First-principles data

compound & symmetry & case & functional & remark & result \\
\hline
Hf$_2$Si$_2$O$_5$N$_2$ in non-crystalline form & - & reaction Si-N + HBr → Si-Br + H-N of one molecule with one Si-N bond, at one 1.75 Å bond picked for a low transition state and as typical, with the attacked Si bonded to 2 O and 2 N, and the leaving N to 3 Si at angles of 110° and 120° to the bond & transition-state theory on r2SCAN+rVV10 & not checked against measurements; a learned potential made the glass; other bonds change too; the search is unsure in glasses with a metal; includes the molecule's move from another atom, where it may react more easily; the attacked bond doesn't fully break; a higher saddle may lie on the way; no tunnelling or back reaction & base-10 logarithm of the unimolecular rate constant in s⁻¹ for reaction of the pre-reactive complex at 400 °C 10.3; base-10 logarithm of the unimolecular rate constant in s⁻¹ for reaction of the pre-reactive complex at 900 °C 11.4 \\
β-Si$_3$N$_4$(0001) with 6.0 NH$_2$/nm² and 6.0 NH/nm² & - & band of the antisymmetric Si-O stretch of O bonded to C and Si (one mode per cell) at the reacting site after the step N-H* + SiPh(OMe)3 → N-SiPh(OMe)2* + MeOH, lateral cell size 1.5 nm² & r2SCAN+rVV10 & such values missed their lab check in r2SCAN+rVV10; the product may have lower forms & harmonic wavenumber 822 cm^-1; harmonic wavenumber after deuteration (H → D) 792 cm^-1 \\
a single Fe adatom at an A step (with a square microfacet) of Au(111) & - & - & GGA-PBEsol & the same calculation in r2SCAN+rVV10 missed its lab check on metal adatoms; the adatom is metastable, as it's lower once it enters or rearranges the surface & adatom binding energy at the foot of the step, relative to the free atom (negative if bound) -4.262 eV \\
amorphous SiO2 of ordinary density, built by bond switching & - & reaction Si-O + H2 → Si-H + H-O of one molecule with one Si-O bond, at one 1.62 Å bond picked for a low transition state, with the attacked Si bonded to 4 O, and the leaving O to 2 Si at an angle of 122° to the bond & r2SCAN on r2SCAN+rVV10 geometries & barely checked against measurements; the glass is a bond-switching model; probably about 0.2 eV too low, to judge by coupled cluster on molecules; the attacked bond doesn't fully break & energy of the transition state with respect to the separated reactants (free molecule and glass) 1.95 eV; reaction barrier measured from the molecule's most stable state beside the bond 1.98 eV \\
splitting of Al(CH$_3$)$_2$Cl* into Al(CH$_3$)Cl* and CH$_3$* on the aluminum-terminated (001) face of theta-CuAl$_2$ after preadsorption of 6.8 iodine atoms per square nanometer & - & simulation cell of 1.46 nm² in the surface plane & RPBE//rev-vdW-DF2 & the saddle has no imaginary mode on a rigid slab; the surface itself rearranges; the layer rearranges into a higher form than its reference, and a lower one may exist; it binds differently on the clean surface & change in transition-state energy from the clean surface, with both energies relative to the gas 2.51 eV \\
clean AlN(10-10) & - & Hf atom (bonded to 4 N, and to 2 N of the surface) of intact adsorbed Hf(NEtMe)4, coverage = 0.59/nm2 & r2SCAN+rVV10 & partly dissociated, with a bond stretched by over 18%; at best metastable, as a reacted form is lower & shortest Hf-N bond distance 2.05 Å; largest bonded Hf–N distance 2.54 Å; shortest Hf–N bond length to the surface 2.25 Å; longest Hf–N bond length to the surface 2.32 Å; height along the surface normal, measured from the adsorbate-free slab's topmost heavy atom 1.8 Å \\
2H-WS2 & P63/mmc & C on S's site next to C on S's site, 2H polytype, at the measured lattice, charge -2, D3h symmetry, local vibrational mode: the highest of 5, shared by the defect's C and C, 2-fold degenerate & RPBE & - & harmonic wavenumber 711 cm^-1 \\
Nb adatom on a free-standing InSe monolayer containing a single top-layer Se vacancy & - & activated state for permeation through the membrane & r2SCAN+rVV10 & the highest hop lies on one face, not in the crossing & distortion energy of the sheet 4.46 eV \\
Si(001)-(2×1) surface terminated with hydrogen except at the reaction site & - & band of the antisymmetric deformation of GeH3 bonded to Ge (2 modes per cell) at the reacting site after the step Ge2H6(g) → Ge2H5* + H* (at the two atoms of one dimer (bare Si and bare Si)), lateral cell size 2.4 nm² & GGA-PBEsol & not checked against measurements; the product may have lower forms; rough, from few k-points & infrared intensity per cell, sum of the two in-plane polarizations 47 km/mol \\
hydroxylated β-Ga2O3(010), with 5.8 terminal OH and 5.8 bridging OH per nm² & - & Ga atom (in C2H6GaO; bonded to O and C, and to 2 O of the surface) of the adsorbed product of the step O-GaMe2* + N2O → O-GaMe(OMe)* + N2 (earlier: GaMe3 binds at O-H and loses Me as CH4), coverage 0.73 per nm² & PBEsol ΔSCF on r2SCAN+rVV10 geometries & its lab check passed, but had no case like this; its calibration, in a metal, may not carry over; the product may have lower forms & Ga 2p3/2 BE (vs. E$_{vac}$ of the adsorbate-free surface, one-point calibration to experiment) 1122.83 eV \\
transition state in the aqueous cleavage of the Si-Si bond of SiH(SiH3)2-SiH3 (a cluster model of silicon) by HF & - & no further explicit waters, etchant at 1 mol/L, direct path with no adduct; at this point: Si-F forms, Si-Si breaks and H transfer & ωB97M-V/SMD//B3LYP-D4 & - & Wiberg bond index (WBI) for the Si-Si bond to the departing group 0.40; IAO atomic charge at the Si centre 0.29 e; IAO charge on the leaving Si 0.63 e; Si-F Wiberg bond order (forming bond) 0.08 \\
gaseous Mo(C2H4)(CO)4 & - & name: tetracarbonyl(ethylene)molybdenum & G0W0@ωB97X-D3(BJ)//ωB97X-D3(BJ) & not checked against measurements & binding energy of occupied level 7, counted from the highest, with levels of like energy grouped 14.3 eV; binding energy of occupied level 8, counted from the highest, with levels of like energy grouped 14.8 eV; binding energy of occupied level 9, counted from the highest, with levels of like energy grouped 15.1 eV; binding energy of occupied level 10, counted from the highest, with levels of like energy grouped 15.3 eV; binding energy of occupied level 11, counted from the highest, with levels of like energy grouped 15.8 eV; binding energy of occupied level 12, counted from the highest, with levels of like energy grouped 16.6 eV \\
c-BN & - & substitutional titanium on the boron site, total spin moment of 1 μB in the 0 charge state and 2 μB in the -1 charge state & HSE & such values missed their lab check & emission FWHM at 0 K for hole capture in charge state -1 0.57 eV \\
ZrSiO$_4$ in non-crystalline form & - & one H2O molecule, at one cell's bottleneck, in a ring of 4 Zr, 3 Si and 7 O atoms, centred 2.29 Å from the nearest atom of the undisturbed glass, closest contact H to O 1.90 Å & r2SCAN+rVV10 & a learned potential made the glass; for the intact gas, which may also react with the glass & site-to-site jump distance across the barrier 2.8 Å; maximum displacement of any glass atom between the initial and final states of the hop 1.4 Å; hopping barrier for that one jump from its shallower minimum, using coarser settings 0.35 eV; diffusion barrier of that individual hop from its more stable site, with coarser settings 0.86 eV \\
clean RuAl(110) surface & - & ordered monolayer of the thiol C11H22S (R-SH → RS* + ½ H2, R = undec-10-enyl) & r2SCAN+rVV10 on rev-vdW-DF2 geometries & not checked against measurements; r2SCAN+rVV10's magnetism here may be an artefact; a small difference, which magnifies errors & energy change per molecule added on taking the packing density from 3.19 to 3.99 per nm² (negative if energy is released) -3.7 eV; energy change per molecule added on taking the packing density from 3.99 to 5.32 per nm² (negative if energy is released) -2.3 eV \\
an O vacancy with added N near the interface of amorphous Al2O3 on amorphous InGaZn4O7 & - & 0.2 Å into the amorphous InGaZn4O7 from interface 2 & r²SCAN & one site in one model; one charge is only metastable; the glass itself may hold the carrier; includes a wider rearrangement of the stack; the same calculation in HSE06 missed its lab check & thermodynamic charge-state transition energy (+2/+1) measured from the valence band top of amorphous InGaZn$_4$O$_7$ 1.82 eV \\